With GGA-PBEsol, we obtain for the band of the O-H stretch of weakly hydrogen-bonded OH bonded to Si (the higher in wavenumber of 2 such; one mode per cell) at the reacting site after the step O-Ru(C5H5)* + H2O + H2O → O-Ru(OH)* + CpH + H2O (earlier: RuCp2 binds at O-H and loses Cp as CpH) on α-cristobalite SiO2(101) with a single-silanol density of 4.9 nm⁻² (1.6 nm² cell) (remark: the product may have lower forms) a mean bond length ⟨r⟩ of the stretching bonds of 0.982 Å.

Calculations on the band of the antisymmetric Si-C stretch of CH3 bonded to Si (mixed with the rock of CH3 bonded to Si; 2 modes per cell) at the reacting site before the step Cl* + SiMe3* → SiMe3Cl (earlier: SiMe3Cl dissociates at its bond to Cl) on bare Ir(111) (1.0 nm² cell) with rev-vdW-DF2 yield a mean bond length ⟨r⟩ of the stretching bonds of 1.891 Å.

With GGA-PBEsol, we obtain for the band of the O-H stretch of OH bonded to two Al (one mode per cell) at the reacting site after the step O-SiMe3* + AlMe3 → O-AlMe2* + SiMe4 (earlier: SiMe3(NMe2) binds at O-H and loses NMe2 as HNMe2) on hydroxylated α-Al2O3(0001) with a bridging OH density of 15.3 nm⁻² (1.4 nm² cell) (remark: the product may have lower forms) a mean bond length ⟨r⟩ of the stretching bonds of 0.968 Å.

With r2SCAN+rVV10, we obtain for the band of the C-H stretch of CH3 bonded to N (the 2nd highest in wavenumber of 3 such; one mode per cell) at the reacting site after the step SiMe3(NMe2) → SiMe3* + NMe2* on bare hexagonal La2O3(0001) (1.2 nm² cell) (remark: the product may have lower forms) a mean bond length ⟨r⟩ of the stretching bonds of 1.109 Å and a bond-parallel Cartesian force constant k∥ between the two bonded atoms of 25.0 eV/Å².

With r2SCAN+rVV10, we obtain for the band of the C-O stretch of O bonded to C and W (mixed with the umbrella of CH3 bonded to C; the lower in wavenumber of 2 such; 2 modes per cell) at the reacting site after the step Ru(dmbd)(CO)3 → Ru(dmbd)(CO)2* + CO* (dmbd = 2,3-dimethylbutadiene) on clean W(110) (1.1 nm² cell) (remark: the product may have lower forms) a mean bond length ⟨r⟩ of the stretching bonds of 1.263 Å, a bond-parallel Cartesian force constant k∥ between the two bonded atoms of 42.4 eV/Å² and an assigned motion's contribution to the vibrational band of 49 %.

With rev-vdW-DF2, we obtain for the band of the antisymmetric C-H stretch of CH3 bonded to O (2 modes per cell) at the reacting site before the step OMe* → O* + CH3* (earlier: OMe is adsorbed alone) on clean Rh(111) (1.0 nm² cell) a mean bond length ⟨r⟩ of the stretching bonds of 1.102 Å.

Calculations on the band of the Si-H stretch of SiH bonded to three Si (3 modes per cell) beside the reacting site before the step SiHCl3(g) → SiHCl2* + Cl* (at two bonded surface atoms (bare Si and bare Si)) on otherwise H-covered Si(110) (1.3 nm² cell) with GGA-PBEsol yield a mean bond length ⟨r⟩ of the stretching bonds of 1.509 Å.

Calculations on the band of the antisymmetric C-H stretch of CH3 bonded to Si (6 modes per cell) at the reacting site after the step SiMe3(NMe2) → SiMe3* + NMe2* on InP(110) (bare) (1.5 nm² cell) with GGA-PBEsol (remark: the product may have lower forms) yield a mean bond length ⟨r⟩ of the stretching bonds of 1.104 Å.